Computed values

Compound	System	Method	Remark	(+1/-1) charge transition level above the VBM of In0.5Ga0.5As [eV]
interstitial H near the interface of Al2O3 on As-terminated In0.5Ga0.5As(001)	0.3 Å into the amorphous Al2O3 from interface 2, the lower As-terminated (001) face of In0.5Ga0.5As against Al2O3, bonded to 1 O at charge +1, bonded to 2 Al at charge -1	TASK	one site in one model; includes a wider rearrangement of the stack; its depth differs with its charge; the same calculation in HSE06 missed its lab check	0.22